First-principles data

TiN(111) with θ(O) = 1 at the next N sites and θ(H) = 1/3 on top of the O, reaction O-H* + MoCl5 → O-MoCl4* + HCl at a full inhibitor layer of trimethoxy(propyl)silane (bound by Si(nPr)(OMe)3 + H* → SiC5H13O2* + CH4O; 1.8 per nm²), 10 Pa gas pressure, 1.62 nm² cell
functional: transition-state theory on r2SCAN+rVV10
remark: not checked against measurements; each molecule is taken to wait as the bound ion; with estimated vibrations
Arrhenius desorption energy E<sub>des</sub> of the gaseous product, T = 400 °C: 0.28 eV
base-10 logarithm of the Arrhenius A factor for release of the gaseous product from the surface, in s⁻¹, at 400 °C: 14.6
decadic logarithm of the rate constant for release of the gaseous product from the surface in s⁻¹ at 400 °C: 12.5

O-Ru(PhEt)(Et-chd·H)* on a-TiO<sub>2</sub> (4.1 OH per nm²), formed by reaction of Ru(PhEt)(Et-chd) with O-H*, H2 adsorbed, 1.46 nm² supercell
functional: transition-state theory on r2SCAN+rVV10
remark: not checked against measurements; one patch of a glass that a learned potential made; the precursor's own reaction is doubtful
log10 of the attempt frequency for molecular desorption in s⁻¹ at 250 °C: 12.6
log10[k<sub>des</sub>,mol (s⁻¹)] at 150 °C: 12.6
log10[k<sub>des</sub>,mol (s⁻¹)] at 250 °C: 12.6
log10[k<sub>des</sub>,mol (s⁻¹)] at 350 °C: 12.6
log10[k<sub>des</sub>,mol (s⁻¹)] at 450 °C: 12.6

silicon dangling bond with two Si neighbors and one O neighbor, near the interface between Si(001) and HfO<sub>2</sub>, 0.4 Å into the Si from interface 1, the upper (001) face of Si against HfO2, total charge 0, reaction: Si• + HF → Si-F + H
functional: RPBE
remark: one path at one site in one model; the released atom ends up bonded, not free; an end point may not be fully relaxed; more than one step, with one saddle converged; the reactants have a lower arrangement; not checked against measurements
E<sub>a</sub> (forward): 0.23 eV

solid Ti(C5Me5)(C5H7N2)Cl2 (C5H7N2 has SMILES Cc1cc(C)[n-]n1), molecular crystal, space group P-1, 2 formula units per primitive cell
functional: PBE0-D4//rev-vdW-DF2
remark: the same calculation in rev-vdW-DF2 missed its lab check on differences between like compounds
electronic energy change on sublimation (no vibrational terms): 118.5 kJ mol⁻¹
sublimation enthalpy at 298 K, estimated as the static lattice energy magnitude minus 2RT: 113.5 kJ mol⁻¹
D4 contribution to ΔE<sub>sub</sub> (static): 119.5 kJ mol⁻¹

W(110) with 8.0×10¹⁴ F/cm² on its terrace, etch step *WOF + *F → WOF2(g) (the W is an adatom, and takes F from the terrace), 1.13 nm² surface cell
functional: r2SCAN+rVV10
remark: not checked against measurements
E<sub>rxn</sub> to the adsorbed product (lowest-energy configuration found): 0.03 eV

a-SiO<sub>2</sub> with a surface OH coverage of 4.1 per nm², Mo(CO)6 adsorbed on a full inhibitor layer of trimethoxy(propyl)silane (bound by Si(nPr)(OMe)3 + H* → SiC5H13O2* + CH4O; 2.8 per nm²), 10 Pa gas pressure, 1.45 nm² cell
functional: transition-state theory on optB88-vdW//r2SCAN+rVV10
remark: not checked against measurements; one patch of a glass that a learned potential made; the slab has a lower form; with estimated vibrations
log10 of the equilibrium fractional coverage by the intact molecule at 250 °C, ignoring reactions: -7.1

hydroxylated monoclinic ZrO<sub>2</sub>(-111) with 4.5 bridging OH nm⁻², reaction O-H* + HfCl4 → O-HfCl3* + HCl at a full inhibitor layer of acetylacetone (enol) (bound by Hacac + OH* → C5H7O2* + H2O; 3.0 per nm²), less one molecule per cell,, 10 Pa gas pressure, 1.33 nm² cell
functional: transition-state theory on r2SCAN+rVV10
remark: not checked against measurements; a lower path may exist; from a constrained structure, not a true saddle; the reference layer relaxed to a lower form; the top may be a constrained point on the way into the layer; with estimated vibrations
Arrhenius activation energy at 250 °C, relative to the adsorbed state: 0.94 eV
log10(ν / s⁻¹) of the reaction out of the adsorbed state at 250 °C: 13.5
log10 of the first-order rate constant for reaction of the adsorbed species, in s⁻¹, at 250 °C: 4.4
log10 of the reaction probability per impingement at T = 250 °C: 0.0

amorphous Al2O3 on amorphous InGa3Zn2O8, O atom (bonded to 1 H at 0.98 Å, 1 Al at 1.84 Å and 1 Ga at 1.88 Å; bonded to the added H; 0.2 Å into the amorphous InGa3Zn2O8 from the interface) at an O vacancy with added 2 H (charge +4; 0.7 Å into the amorphous InGa3Zn2O8 from the interface) in a stack
functional: HSE
remark: one small model of the interface; includes a wider rearrangement of the stack; the passivant doesn't stay bonded at the defect
q<sub>IAO</sub>(O) in the ground state: -0.73 e

reaction H2* + Cl* → HCl* + H* on Si/Ti-terminated C54-TiSi2(131) (axes a < b < c)
functional: optB88-vdW//rev-vdW-DF2
remark: the same calculation in rev-vdW-DF2 missed its lab check; freeing the products takes more than this barrier; a reactant or product has no intact minimum
barrier height from the separately adsorbed reactants: 1.62 eV

bare (100)-oriented TiN relative to amorphous Si<sub>3</sub>N<sub>4</sub> with surface group densities of 4.3 nm⁻² for NH<sub>2</sub> and 4.3 nm⁻² for NH, initial uptake of bis(ethylcyclopentadienyl)ruthenium after the inhibitor benzotriazole (100 Pa; a layer with a one-molecule gap in each cell wherever it stays), P<sub>prec</sub> = 10 Pa
functional: transition-state theory on optB88-vdW//r2SCAN+rVV10 (no better than guessing on published processes)
remark: r2SCAN+rVV10 missed its lab check on sticking probabilities; first steps on ideal surfaces, not a film's selectivity; one patch of a glass that a learned potential made; the slab has a lower form; this approach missed its lab check on selectivity; uptake on TiN(100) may be too low
decades of uptake selectivity, TiN(100) over Si<sub>3</sub>N<sub>4</sub>, at 250 °C: -12.1
decades of uptake selectivity, TiN(100) over Si<sub>3</sub>N<sub>4</sub>, at 350 °C: -10.0

single Ca adatom on suspended graphene with a tetravacancy made by removing one C atom and its three neighbours, each of its 6 edge atoms terminated by one H, at its landing site
functional: r2SCAN+rVV10
remark: this method missed its lab check
vertical distance from the sheet midplane: 0.79 Å

gas-phase electron-impact dissociative ionization e + YCl<sub>3</sub>(CO) → YCl<sub>2</sub>(CO)⁺ + Cl + 2e
functional: ωB97M-V//ωB97X-D3(BJ)
remark: not checked against measurements
reaction threshold energy from thermochemistry at 0 K: 11.62 eV

single Ga atom on a freestanding 1L graphene sheet with no defects
functional: HSE06+rVV10 on r2SCAN+rVV10 geometries
remark: the same calculation in r2SCAN+rVV10 missed its lab check; may not be converged
binding energy at the most stable site, relative to the free atom (positive = bound): 1.00 eV
energy at the penetration transition state, referenced to the free atom: 9.50 eV

the reaction OH* → H* + O* on Mo(321)
functional: non-spin-polarized r2SCAN+rVV10//rev-vdW-DF2
remark: the same calculation in rev-vdW-DF2 missed its lab check; these minima needn't be the lowest
E<sub>TS</sub> − E<sub>min</sub>, with min the local minimum just before the transition state: 0.893 eV
reverse activation barrier from the local minimum immediately after the transition state: 1.310 eV

tetragonal hafnium oxide, Mo interstitial (Mo<sub>i</sub>)
functional: HSE
remark: a lower state may be missing; this method missed its lab check on levels
spectral width of the emission at room temperature (e⁻ capture, initial q = +3): 0.65 eV

polar Pca2_1 Hf<sub>0.5</sub>Zr<sub>0.5</sub>O<sub>2</sub>(001) slab between the (110) faces of two molybdenum electrodes shorted together, thickness 10 cation planes, chemically ordered alloy, bcc-Mo strained in plane to the ferroelectric, atomically sharp interfaces, monodomain, polarization with respect to the cubic fluorite phase
functional: LDA on r2SCAN+rVV10 geometries
remark: the same calculation in r2SCAN+rVV10 missed its lab check; includes any change in the interface's bonding
electron barrier change ΔΦ<sub>n</sub> upon polarization switching (away from the electrode minus toward it): 0.18 eV